Simulation summary

[MACE-MPA-0 (machine-learned potential)] PtSnTe (Pca21), Pt_Te^{0}, 24 atoms per supercell, pure elements as reference: formation energy = 1.7 eV
[HSE] MgRuNiGa (Pmmm), H_i^{0}, 32 atoms per supercell, pure elements as reference (remark: doubtful: it includes the strain energy of another functional's geometry): formation energy = -0.2 eV
[GGA-PBEsol] Ti2RhSi2 (P4/mbm), neutral Rh vacancy, 30-atom cell, from the pure elements: formation energy = 3.7 eV
[LDA] TiNiCu4Al2 (Pmmm), Ni_Ti^{0}, 32 atoms per supercell, pure elements as reference (remark: doubtful: it includes the strain energy of another functional's geometry): formation energy = 0.4 eV
[HSE] KCuH2 (C2/m), V_K^{0}, 32 atoms per supercell, pure elements as reference (remark: doubtful: it includes the strain energy of another functional's geometry): formation energy = 2.2 eV
[PET-OMat-S (machine-learned potential)] IrPt2CuAl8 (C222), Al_Pt^{0} (next to 8 Al and 2 Ir), 36 atoms per supercell, pure elements as reference: formation energy = 1.6 eV
[PET-OMat-S (machine-learned potential)] Ca2AgZn2P3 (P63/mmc), V_Ag^{0}, 48 atoms per supercell, pure elements as reference: formation energy = 0.1 eV
[r2SCAN+D4] CuAl7 (P1), neutral Al vacancy (next to 10 Al and 2 Cu), 32-atom cell, Al-rich (remark: doubtful: it includes the strain energy of another functional's geometry): formation energy = 0.9 eV